Computed values

[DFT (r2SCAN)] TmNi4Cd (F-43m): ε_2^inter(3 eV) = 9.2, ε_2^inter(5 eV) = 7.0
[DFT (r2SCAN)] Sr4AgIn3 (P4/mmm): ε_2^inter(3 eV) = 5.6, ε_2^inter(5 eV) = 3.9
[DFT (r2SCAN)] Ti6VIn (R-3m): ε_2^inter(0.5 eV) = 41, ε_2^inter(0.75 eV) = 33, ε_2^inter(1 eV) = 28, ε_2^inter(1.25 eV) = 28, ε_2^inter(1.5 eV) = 24, ε_2^inter(2 eV) = 21
[DFT (r2SCAN)] Mg3Au2Zn7 (R-3m): ε_2^inter(3 eV) = 11, ε_2^inter(5 eV) = 2.8
[DFT (r2SCAN)] Sc2Zn2Ga (P4/mbm): ε_2^inter(3 eV) = 9.9, ε_2^inter(5 eV) = 9.3
[DFT (r2SCAN)] BaLa2Zn3 (P4/mmm): ε_2^inter(0.5 eV) = 57, ε_2^inter(0.75 eV) = 44, ε_2^inter(1 eV) = 29, ε_2^inter(1.25 eV) = 26, ε_2^inter(1.5 eV) = 23, ε_2^inter(2 eV) = 18
[DFT (r2SCAN)] SrMg2Zn2Sn2 (R-3m): ε_2^inter(0.5 eV) = 1.6, ε_2^inter(0.75 eV) = 10, ε_2^inter(1 eV) = 31, ε_2^inter(1.25 eV) = 32, ε_2^inter(1.5 eV) = 32, ε_2^inter(2 eV) = 27
[r²SCAN+U] Sr2FeSnO6 (Fm-3m): ε_2^inter(3 eV) = 2.2, ε_2^inter(5 eV) = 0.91
[DFT (r2SCAN)] HfGe (Pnma): ε_2^inter(3 eV) = 14, ε_2^inter(5 eV) = 13
[DFT (r2SCAN)] TiTaPdAu (P4mm): ε_2^inter(0.5 eV) = 11, ε_2^inter(0.75 eV) = 16, ε_2^inter(1 eV) = 29, ε_2^inter(1.25 eV) = 29, ε_2^inter(1.5 eV) = 27, ε_2^inter(2 eV) = 29
[DFT (r2SCAN)] Sr2CaAl9 (R-3m): ε_2^inter(0.5 eV) = 97, ε_2^inter(0.75 eV) = 77, ε_2^inter(1 eV) = 56, ε_2^inter(1.25 eV) = 41, ε_2^inter(1.5 eV) = 35, ε_2^inter(2 eV) = 25
[DFT (r2SCAN)] CaAg2Zn3 (P6/mmm): ε_2^inter(0.5 eV) = 89, ε_2^inter(0.75 eV) = 51, ε_2^inter(1 eV) = 25, ε_2^inter(1.25 eV) = 15, ε_2^inter(1.5 eV) = 10, ε_2^inter(2 eV) = 7.5
[DFT (r2SCAN)] HfAu8Zn2 (C2/m): ε_2^inter(0.5 eV) = 65, ε_2^inter(0.75 eV) = 48, ε_2^inter(1 eV) = 44, ε_2^inter(1.25 eV) = 41, ε_2^inter(1.5 eV) = 37, ε_2^inter(2 eV) = 26
[DFT (r2SCAN)] Sr2Ni4Ga3Sn (P-4m2): ε_2^inter(3 eV) = 7.6, ε_2^inter(5 eV) = 5.2
[DFT (r2SCAN)] EuRh2Ge2 (I4/mmm): ε_2^inter(0.5 eV) = 40, ε_2^inter(0.75 eV) = 44, ε_2^inter(1 eV) = 28, ε_2^inter(1.25 eV) = 21, ε_2^inter(1.5 eV) = 19, ε_2^inter(2 eV) = 15
[DFT (r2SCAN)] Ag7Zn4Al (C2/m): ε_2^inter(3 eV) = 9.3, ε_2^inter(5 eV) = 3.3
[DFT (r2SCAN)] Sc2Ru5SiB2 (P4/mbm): ε_2^inter(0.5 eV) = 87, ε_2^inter(0.75 eV) = 44, ε_2^inter(1 eV) = 30, ε_2^inter(1.25 eV) = 18, ε_2^inter(1.5 eV) = 13, ε_2^inter(2 eV) = 14
[DFT (r2SCAN)] Sr2Au3Ga4Sb (P-4m2): ε_2^inter(0.5 eV) = 65, ε_2^inter(0.75 eV) = 66, ε_2^inter(1 eV) = 51, ε_2^inter(1.25 eV) = 30, ε_2^inter(1.5 eV) = 22, ε_2^inter(2 eV) = 17
[DFT (r2SCAN)] Sc2Ni3PtGa2 (P3m1): ε_2^inter(3 eV) = 12, ε_2^inter(5 eV) = 7.5
[DFT (r2SCAN)] Zr3Ir2Si3 (Cmcm): ε_2^inter(3 eV) = 16, ε_2^inter(5 eV) = 11
[DFT (r2SCAN)] Rh2CoAl (P4/mmm): ε_2^inter(0.5 eV) = 30, ε_2^inter(0.75 eV) = 30, ε_2^inter(1 eV) = 34, ε_2^inter(1.25 eV) = 29, ε_2^inter(1.5 eV) = 25, ε_2^inter(2 eV) = 23
[DFT (r2SCAN)] Lu2Au2Sn (P4_2/mnm): ε_2^inter(3 eV) = 14, ε_2^inter(5 eV) = 5.5
[DFT (r2SCAN)] SrAg2InAl (Imm2): ε_2^inter(0.5 eV) = 26, ε_2^inter(0.75 eV) = 34, ε_2^inter(1 eV) = 28, ε_2^inter(1.25 eV) = 25, ε_2^inter(1.5 eV) = 27, ε_2^inter(2 eV) = 17
[DFT (r2SCAN)] La3Hg2 (I4/mmm): ε_2^inter(0.5 eV) = 60, ε_2^inter(0.75 eV) = 53, ε_2^inter(1 eV) = 39, ε_2^inter(1.25 eV) = 29, ε_2^inter(1.5 eV) = 26, ε_2^inter(2 eV) = 23